r²SCAN gives hafnium nitride (space group Fm-3m) (under (111)[11-2] shear, all other stress components relaxed) (remark: past the first instability in r2SCAN) a length of the most stretched Hf–N bond at 28% shear strain of 2.459 Å, a length of the most stretched Hf–N bond at 31.5% shear strain of 2.494 Å, a length of the most stretched Hf–N bond at 35% shear strain of 2.531 Å, a length of the most stretched Hf–N bond at 38.5% shear strain of 2.573 Å, a length of the most stretched Hf–N bond at 42% shear strain of 2.617 Å and a length of the most stretched Hf–N bond at 45.5% shear strain of 2.665 Å.